Within r2SCAN, the orthorhombic yttrium orthoferrite (001) surface (7.7 Å slab) is found to have a magnetic moment of 1.00 μB per atom.